DFT results

ReW₂Ti₃Si₁₂ (P6₄22, No. 181) was studied in r2SCAN, with independent particles, where its 365 nm k value of the film equals 2.46 and its real part of the film's complex refractive index at 365 nm equals 4.01.